DFT results

HSE06 hybrid DFT predicts that the O-O pair (O_{i}–O_{i}) in C-type Y2O3 (charge +1, spin 1/2, about C1 symmetry, nucleus: O with 1 O at 1.32 Å and 3 Y at 2.33 to 2.64 Å, 1.32 Å from the atom with the most spin) has a site-projected net spin of p character (PAW sphere) of 0.305 electrons.